A15 V3Si (Pm-3n), dilute P impurity
functional: r2SCAN
remark: it replaces Si; with a chemical potential of -1.87 eV for the replaced atom
solution enthalpy referenced to the pure solute element: -2.69 eV

hexagonal ZrRhSn (P-62c), dilute Ir impurity
functional: r2SCAN
remark: it replaces Rh; with a chemical potential of -1.32 eV for the replaced atom
solution enthalpy referenced to the pure solute element: -1.41 eV

orthorhombic Y5In2Bi2 (Cmce), dilute Sr impurity
functional: r2SCAN+rVV10
remark: it replaces Y; with a chemical potential of -0.63 eV for the replaced atom
solution enthalpy referenced to the pure solute element: -0.48 eV

L12 Cu3Al, dilute Ru impurity
functional: r2SCAN
remark: it replaces Cu; with a chemical potential of -0.06 eV for the replaced atom
solution enthalpy referenced to the pure solute element: 0.13 eV